Computed values

Mo(CO)6/RuAl(110) adsorption system with a bare substrate, coverage 1.00 per nm², intact by rev-vdW-DF2 (remark: the same calculation in r2SCAN+rVV10 missed its lab check; at best metastable, as a reacted form is lower in r2SCAN+rVV10) → adsorption energy (negative if bound) -3.24 eV
elementary step CH<sub>2</sub>CHCCH* + O* → CHCHCCH* + OH* on Mo(110) by optB88-vdW//rev-vdW-DF2 (remark: not checked against measurements) → reaction energy with each species adsorbed separately 0.79 eV